Relaxed structures from a DFT study of a free-standing 0.44 nm diameter [100] nanowire of HfN (Fm-3m); 6 atoms per repeat

They can include metastable forms, forms that only their symmetry keeps from distorting, and reference structures, such as a clean host or a free molecule. Many lattices were held, and may come from another functional.

A wire (3 Hf and 3 N atoms), relaxed in PBEsol:
6
Lattice="4.5065 0 0 0 14.4 0 0 -7.2 12.4708" pbc="T F F"
N 4.472 3.92 4.617
Hf 2.295 4.133 4.808
N 2.262 2.665 6.242
Hf 0.018 2.779 6.242
Hf 2.302 4.157 7.653
N 4.454 3.944 7.85

A wire (3 Hf and 3 N atoms, spin-polarized), relaxed in r2SCAN:
6
Lattice="4.5065 0 0 0 14.4 0 0 -7.2 12.4708" pbc="T F F"
N 0 3.928 4.618
Hf 2.253 4.155 4.81
N 2.253 2.665 6.235
Hf 0 2.769 6.235
Hf 2.253 4.155 7.661
N 0 3.928 7.853
